- Al3InS6 [R3]: PBEsol calculated direct band gap 2.325 eV
- Ta4N3 [I4/mmm], +2.4% uniaxial strain along [001]: r2SCAN calculated electronic band gap 0.00 eV
- AlB3NAs3 [Pm]: GFN1-xTB (tight binding) (remark: without LO-TO splitting) ω_max(Γ) 842 cm⁻¹
- Mn6InGaC2 [Fm-3m], +2% uniaxial strain along [001], other dimensions held: PBEsol+DMFT largest screened d-shell local moment in the paramagnetic phase 2.857 μB, highest instantaneous on-site magnetic moment of the d electrons 3.199 μB